First-principles data

AlMe3 adsorbed on fluorinated rutile TiO2(110), with 5.2 terminal F and 5.2 bridging F per nm², coverage 0.87 per nm², intact
functional: r2SCAN+rVV10
remark: the gap nearly closes, so it's sensitive to the cell and method; the surface is metastable, as it has a lower form; at best metastable, as a reacted form is lower in r2SCAN+rVV10
minimum non-bonding separation of adsorbate Al from surface F: 2.81 Å
largest change in d(Al–C) from the free to the adsorbed molecule: 0.012 Å

AlMe3 adsorbed on fluorinated α-Al2O3(0001), with 15.3 bridging F per nm², adsorbed as the whole molecule, 0.73 per square nanometre
functional: r2SCAN+rVV10
minimum non-bonding separation of adsorbate Al from surface F: 2.79 Å